First-principles data

Q: What does LAK give for ordered TaAs1.25P0.75 in P1, No. 1 (remark: doubtful: it includes the strain energy of another functional's geometry)?
A: The ΔE_mix vs. C2/m TaAs2 and C2/m TaP2 is 16.84 meV atom⁻¹.